formula  case  method  remark  result
α-cristobalite SiO2(101) terminated by 4.9 non-geminal single silanol groups per nm²  reaction O-AlCl2* + NH3 → O-AlCl(NH2)* + HCl (co-reactant's ligand exchange; following O-H* + AlCl3 → O-AlCl2* + HCl; the grafted Al is bonded to one O and one OH of the surface), 1.63 nm² supercell  ωB97M-V//r2SCAN+rVV10  not checked against measurements  reactant adsorption energy (negative if bound) -0.93 eV; reaction energy with both reactants and products at infinite separation 0.75 eV
H-covered Ge(110)  reaction SiH2Cl2(g) + H* → SiHCl2* + H2(g) (exchange with a surface group; the two bonds swap partners) at a surface Ge atom, 1.36 nm² cell  r2SCAN+rVV10  not checked against measurements  reactant adsorption energy (negative if bound) -0.23 eV; reaction energy with both reactants and products at infinite separation -0.35 eV; energy change from separated reactants to products still adsorbed on the surface -0.39 eV; E_des of the gaseous product 0.04 eV